Calculated properties

amorphous InGaZnO4 (a-InGaZnO4), In atom (neighbours O at 2.05, 2.06, 2.07 and 2.13 Å; nearest metal Ga at 3.17 Å; 2.19 Å from the defect) at an O vacancy (charge +2; the missing O was bonded to 3 In; nearest metals In at 2.1 Å, In at 2.2 Å, In at 2.4 Å, Ga at 3.2 Å and In at 3.3 Å)
functional: r2SCAN meta-GGA
remark: such values missed their lab check, which had only other elements; a learned potential made the glass
¹¹⁵In NQCC (C_Q): -156 MHz
EFG asymmetry parameter η: 0.70